Calculations on an O atom (bonded to 2 Ga and 1 Zn; 3.19 Å from the defect) at interstitial H (charge -1; as H on metal; nearest metals Zn at 1.6 Å, Ga at 2.1 Å, Ga at 2.4 Å, Zn at 3.0 Å and Zn at 3.1 Å) in a-Ga-Zn-O (cation ratio Ga:Zn = 1:1) with r2SCAN (remark: not checked against measurements; a learned potential made the glass; usually not the lowest form at this charge; without the cell's charged background, about 0.2 eV higher per unit of positive charge; with the core hole its sign may differ) yield an initial-state O 1s core-level shift (CLS) from the mean O binding energy in the defect-free film of -0.55 eV and a defect-induced initial-state shift in the O 1s binding energy of the same atom of -0.03 eV.